{"compound": "La1 Se2", "space_group": "Immm, orthorhombic", "system": "(100) slab, film thickness 4.3 Å", "method": "LDA", "remark": "doubtful: it includes the strain energy of another functional's geometry", "surface energy [J/m2]": 0.63}
{"compound": "As3 Ru1", "space_group": "P-1, triclinic", "system": "(001) slab, film thickness 3.9 Å", "method": "PBEsol", "surface energy [J/m2]": 1.00}